Compound	System	Theory	Remark	Result
O-terminated TiN(111) with 1 ML O on the sites of the next N layer and H on 1/3 of the O atoms	reaction O-H* + MoOCl4 → O-MoCl4(OH)*, supercell area 0.93 nm², p_gas = 10 Pa	transition-state theory on r2SCAN+rVV10	this method missed its lab check on sticking probabilities; includes a rearrangement of the surface	log10 of the prefactor of the reaction from the adsorbed state in s⁻¹ at 250 °C 13.1; log10 of the first-order rate constant for reaction of the adsorbed species, in s⁻¹, at 250 °C 11.0
In-Ga-Zn oxide (amorphous, 3:1:2 metal atomic ratio)	O atom (bonded to 2 In, 1 Ga and 1 Zn; to 2 In and 1 Ga without the defect; 2.41 Å from the defect) at an O vacancy holding one H (charge -1; as H on metal; the missing O was bonded to 2 In, 1 Ga and 1 Zn; nearest metals Ga at 1.9 Å, Zn at 1.9 Å, In at 2.1 Å, In at 2.3 Å and In at 3.7 Å)	HSE06 on r2SCAN geometries	such values missed their lab check; a learned potential made the glass; metals trap two of the electrons, and in HSE06 such forms are almost never as stable as charge +1	¹⁷O C_Q 4.12 MHz
the reaction Si2H6* → SiH3SiH2* + H* on Mo(110) precovered with 10.7 O per nm²	1.12 nm² cell	RPBE//rev-vdW-DF2	not checked against measurements; the layer rearranges into a higher form than its reference, and a lower one may exist; an adsorbate has partly split; an adsorbed state may be short-lived; it may split as it lands; the layer rearranges into a lower form than its reference; the layer has a lower arrangement that the search missed	ΔrE for separately adsorbed species -1.08 eV
amorphous Si3N4 with surface densities of 4.3 NH2 and 4.3 NH per nm²	reaction Ru(chd)(CO)3 → Ru(chd)(CO)2* + CO (Ru(chd)(CO)3 = tricarbonyl(1,3-cyclohexadiene)ruthenium) at a full inhibitor layer of acetic acid (bound by AcOH + NH2* → C2H3O2* + NH3; 4.3 per nm²), less one molecule per cell,, surface cell area 1.16 nm²	r2SCAN+rVV10	not checked against measurements; an unconfirmed saddle; its edge-sharing tetrahedra may be unusually reactive; one patch of a glass that a learned potential made; the slab has a lower form	ΔE‡ relative to the separated reactants 0.88 eV; reaction barrier from the adsorbed state 1.68 eV; shift of the transition-state energy by the inhibitor, inhibited less uninhibited surface, each at its best site 0.05 eV